r2SCAN meta-GGA predicts that an O vacancy with added H and F near the interface of amorphous SiO<sub>2</sub> on amorphous InGaZnO<sub>4</sub> (a-SiO<sub>2</sub> side of interface 1, d = 1.6 Å) (remark: one site in one model; includes a wider rearrangement of the stack; not checked against measurements) has a passivation reaction energy (negative if exothermic) exchanging atoms with H<sub>2</sub> molecules and F<sub>2</sub> molecules, Fermi level at mid-gap of amorphous InGaZnO<sub>4</sub> of -5.60 eV and a reaction energy of passivation by HF molecule (negative if exothermic), E<sub>F</sub> at mid-gap of amorphous InGaZnO<sub>4</sub> of -2.79 eV. r2SCAN meta-GGA predicts that a regular Si-Si bond with added H and F near the interface of Si4O5N2 on Si(001) (d<sub>int</sub> = 1.0 Å (in Si, from interface #1)) (remark: one site in one model; not checked against measurements) has a ΔE<sub>pass</sub> vs. H<sub>2</sub> and F<sub>2</sub> molecules, Fermi level at the Si midgap (exothermic < 0) of -4.07 eV and a passivation reaction energy (negative if exothermic) from HF (Fermi level at mid-gap of Si) of -1.26 eV.